{"formula": "dhcp La", "xc": "revPBE+D3", "m_spin(La) [Bohr magnetons]": 0.00}
{"formula": "C15 LaRu2", "sg": "Fd-3m, No. 227", "xc": "rVV10", "m_spin(La) [Bohr magnetons]": 0.00, "m_spin(Ru) [Bohr magnetons]": 0.00}